| Compound | Symmetry | Case | Theory | Remark | Result |
|---|---|---|---|---|---|
| MgCd2ZnS4 | P3m1 | neutral Cd-on-Zn antisite, under +0.5% of biaxial strain in the (0001) plane, 32-atom cell | DFT (PBEsol) | - | calculated widest gap in the density of states around EF 1.536 eV; calculated HOMO-LUMO gap 1.536 eV |
| cuprite Cu₂O | - | point defect V_O (q = 0), supercell of 24 atoms | r2SCAN meta-GGA | - | mean radial shift ⟨Δr⟩ of the defect's first neighbours (negative if inward) -0.328 Å; greatest distance moved by any host atom 0.328 Å |
| MoPt2-type VPt₂ (0 1 0) surface | - | 3.8 Å thick film | DFT (PBE) | - | average distance from each atom to its closest neighbor 2.573 Å; film thickness t from the outermost nuclear positions 2.445 Å; minimum distance between any two atoms 2.573 Å |
| wurtzite SiGe | P63mc | (11-20) surface, 7.9 Å film, hydrogen-capped | SevenNet-l3i5 (machine-learned potential) | - | excess energy per unit surface area vs. the bulk and free H₂ molecules 0.261 J/m² |
| ScZrCo₄ | F4̄3m | point defect Pd_Co, 1 of 16 replaced | DFT (PBEsol) | doubtful | a 6.837 Å; relative change in volume per atom 3.121 % |
| TaWS₂Se₂ | P3m1 | point defect V_Ta (q = 0), pure-element reservoirs, 24-atom supercell | PBE+D3(BJ) | - | defect formation enthalpy ΔHf 4.41 eV |
| HfSnGe₂O₈ | Cmm2 | point defect V_O (q = 0) (site 2 of 4), pure-element reservoirs, 24-atom supercell | SevenNet-0+D3(BJ) (machine-learned potential) | - | defect formation enthalpy ΔHf 4.90 eV |
| Zn6SSe5 | P1 | neutral Zn vacancy (site 4 of 6), 24-atom cell, from the pure elements | DFT (PBEsol) | - | defect formation enthalpy ΔHf 3.19 eV |